Calculated properties

Task: estimate the PBE result for the (10-10) surface of ZnO (zinc oxide) (8.5 Å thin film).
Answer: surface energy 0.84 J/m2

Q: What does MEAM (force field) give for the NiCu3 (11-20) surface in R-3m, rhombohedral (5.0 Å thin film)?
A: The surface energy is 1.51 J/m2.

Q: What does PBEsol give for the (11-20) surface of CsLuS2 in R-3m (4.0 Å film)?
A: The surface energy is 0.39 J/m2.

Q: What does PBE give for the TiZrO4 (100) surface in P-421m, tetragonal (4.8 Å thin film)?
A: The surface energy is 0.73 J/m2.

Task: estimate the PBE result for the TiGeSi (010) surface in C2/c, monoclinic (8.4 Å thin film) (remark: doubtful: it includes the strain energy of another functional's geometry).
Answer: surface energy 1.40 J/m2

Q: What does MEAM (force field) give for the FeCo2 (0001) surface in P-3m1, trigonal (12.3 Å thin film)?
A: The surface energy is 1.91 J/m2.

Task: estimate the CHGNet 0.3.0 (machine-learned potential) result for the (110) surface of rock-salt ScN in Fm-3m (12.8 Å film).
Answer: surface energy 1.51 J/m2

Task: estimate the SevenNet-l3i5 (machine-learned potential) result for the (100) surface of ZrSe2 (zirconium diselenide) in Pca21, orthorhombic (13.3 Å thin film).
Answer: surface energy 0.66 J/m2

Task: estimate the PBE result for the K2ClBr (11-20) surface in R-3m, rhombohedral (9.2 Å thin film).
Answer: surface energy 0.23 J/m2

Q: What does vdW-DF-C09 give for the Zr2NiZnAl2 (010) surface in C2/m, monoclinic (5.7 Å thin film) (remark: doubtful: it includes the strain energy of another functional's geometry)?
A: The surface energy is 2.19 J/m2.

Q: What does MACE-MPA-0+D3(BJ) (machine-learned potential) give for the Al2NP (11-20) surface in P3m1, trigonal (6.9 Å thin film)?
A: The surface energy is 0.95 J/m2.

Q: What does PBE give for the (001) surface of HfOS (hafnium oxysulfide) in P213, cubic (11.3 Å thin film) (remark: doubtful: it includes the strain energy of another functional's geometry)?
A: The surface energy is 1.53 J/m2.

Task: estimate the PET-OMat-S (machine-learned potential) result for the (0001) surface of C40 NbSi2 in P6422 (11.0 Å film).
Answer: surface energy 1.87 J/m2

Q: What does PBEsol give for the (010) surface of NiSi (nickel monosilicide) in Pmmn, orthorhombic (4.9 Å thin film)?
A: The surface energy is 1.96 J/m2.

Q: What does r2SCAN give for the BaNCSCl (010) surface in P21/m, monoclinic (4.6 Å thin film)?
A: The surface energy is 0.23 J/m2.

Task: estimate the SevenNet-0 (machine-learned potential) result for the Cu2TeSe (11-20) surface in P-6m2, hexagonal (10.1 Å thin film).
Answer: surface energy 0.12 J/m2

Q: What does r2SCAN+SOC give for the (11-20) surface of TaW2N3 in P-6m2 (8.7 Å film) (remark: doubtful: it includes the strain energy of another functional's geometry)?
A: The surface energy is 2.09 J/m2.

Task: estimate the LDA result for the (11-20) surface of MnFe3 in P-6m2 (3.7 Å film) (remark: doubtful: it includes the strain energy of another functional's geometry).
Answer: surface energy 4.54 J/m2

Q: What does PBE give for the CsCl-type AlRu (110) surface (8.4 Å thin film) (remark: doubtful: it includes the strain energy of another functional's geometry)?
A: The surface energy is 2.16 J/m2.

Q: What does MACE-MPA-0 (machine-learned potential) give for the CaAgNiP2 (100) surface in I-4m2, tetragonal (4.0 Å thin film)?
A: The surface energy is 0.69 J/m2.

Q: What does PBE give for the (010) surface of FeB-type HfSi in Pnma (3.8 Å film)?
A: The surface energy is 1.91 J/m2.

Q: What does PET-OMat-S (machine-learned potential) give for the Ge2STe (010) surface in Cm, monoclinic (8.0 Å thin film)?
A: The surface energy is 0.21 J/m2.

Task: estimate the PBE result for the (11-20) surface of Ni3N (nickel nitride) in P6322, hexagonal (6.9 Å thin film).
Answer: surface energy 1.73 J/m2

Q: What does PBE+D3(BJ) give for the (110) surface of CuTe (copper monotelluride) in Fm-3m, cubic (3.8 Å thin film)?
A: The surface energy is 0.84 J/m2.